Simulation summary

PET-OMat-S (machine-learned potential) predicts that tetragonal AgYS2 (P-421m) has a formation energy of -1.36 eV/atom. MS-B86bl predicts that hexagonal SnRh (P63/mmc) has a density of states within about 0.2 eV of the Fermi level of 0.377 states/eV per atom and a mean Fermi velocity of 7.986 10⁵ m/s. PBEsol gives a (110)-oriented surface of cubic InNiCoHf (F-43m) (8.7-Å-thick slab) a work function of 4.28 eV. r2SCAN predicts that bromine on the selenium site (BrSe) (site 1 of 4) in trigonal Zn3Se2Te (P3m1) (1/16 substitution) has a lattice constant a of 4.141 Å, a lattice constant c of 20.20 Å, a mean distance from the doped site to its 4 nearest neighbours of 2.746 Å and a change in volume per atom of 1.366 %. PBEsol gives tetragonal Zn2NiFe (P4/mmm) a lowest optical phonon at the zone centre (negative if imaginary) of 144.5 cm⁻¹. r²SCAN+D3(BJ) predicts that monoclinic HfSeTe (Cm) has a volume of 28.3 Å³/atom. PBEsol gives La substituting for Ba (10-fold site) in Ba3Cr2O8 (R-3m) (1 in 6) a lattice constant a of 5.672 Å, a lattice constant c of 20.90 Å, a mean distance from the doped site to its 10 nearest neighbours of 2.762 Å and a change in volume per atom of -1.966 %. LDA gives monoclinic KCsNH5 (Cm) (remark: doubtful: the cell and its end members may not have kept one structure) an energy of mixing from Cs2NH5 and K2NH5 in the Cm structure of 5.650 meV/atom. r2SCAN gives manganese on the titanium site (MnTi) (site 4 of 4) in tetragonal Al9NiRu2Ti4 (P4mm) (1/8 substitution) (remark: doubtful: the cells may be in different spin or electronic states, so their differences needn't come from the stated change) a density of states within about 0.4 eV of the Fermi level of 0.584 states/eV per atom, a spin polarisation near the Fermi level of 2.52 % and a net spin moment of the cell of 6.129 μB. HSE06 gives indium on the silver site (InAg) in trigonal Ag3AuPt2 (P-3m1) (1/18 substitution) a density of states within about 0.4 eV of the Fermi level of 0.322 states/eV per atom. PBEsol gives orthorhombic Na4C4P3N (Fmm2) a mean electron effective mass of 1.08 m_e. HSEsol predicts that the (100) surface of Se (Cmcm) (12.4 Å film) (remark: doubtful: it includes the strain energy of another functional's geometry) has a surface energy of 0.06 J/m2. As measured, Se (P3121) has a mean surface energy of 0.291 J/m² (sessile drop).